Calculated properties

When a neutral Sb vacancy (next to 1 Ga and 3 In) in In₄GaAs₃Sb₂ (Cm) (calculated in a cell of 30 atoms) is calculated with HSEsol (remark: doubtful: the moment doesn't fit the electron count, so bands are partly filled on this k-mesh), the theoretical energy gap between occupied and unoccupied states is 0.000 eV, the total spin magnetic moment of the cell is 0.500 μB and the maximum local spin moment is 0.075 μB.
When the (110) face of FeCoZn (I4mm) (10.1 Å thick film) is calculated with hybrid DFT (HSE06), the WF is 4.90 eV.